Calculated properties

At the PET-OMat-S (machine-learned potential) level, CaAu4Bi4 (I4/m) (remark: without LO-TO splitting) shows a maximum zone-center phonon frequency (no LO-TO splitting) of 169 cm-1.
According to SevenNet-l3i5 (machine-learned potential), VNiGe (P-6m2) (remark: without LO-TO splitting) has a maximum zone-center phonon frequency (no LO-TO splitting) of 314 cm-1.
At the DFT (r2SCAN) level, Cd3Mg2S4Se (I-4m2) (remark: without LO-TO splitting) shows a maximum zone-center phonon frequency (no LO-TO splitting) of 364 cm-1.
At the SevenNet-0+D3(BJ) (machine-learned potential) level, PdZr2S6 (P-1) (remark: doubtful: it relaxed to a cell whose proportions differ from the given one's by over 8%; without LO-TO splitting) shows a maximum zone-center phonon frequency (no LO-TO splitting) of 471 cm-1.
At the BEEF-vdW level, CuCr5 (P4/mmm) (remark: without LO-TO splitting) shows a maximum zone-center phonon frequency (no LO-TO splitting) of 329 cm-1.
At the MACE-MPA-0 (machine-learned potential) level, Ti3Ta2ZrGe2Si (Amm2) (remark: without LO-TO splitting) shows a maximum zone-center phonon frequency (no LO-TO splitting) of 420 cm-1.
At the DFT (r2SCAN) level, TiCaH4 (R-3m) (remark: without LO-TO splitting) shows a maximum zone-center phonon frequency (no LO-TO splitting) of 1478 cm-1.
According to PET-OMat-S (machine-learned potential), Cu4In3Sn3 (P3m1) (remark: without LO-TO splitting) has a maximum zone-center phonon frequency (no LO-TO splitting) of 184 cm-1.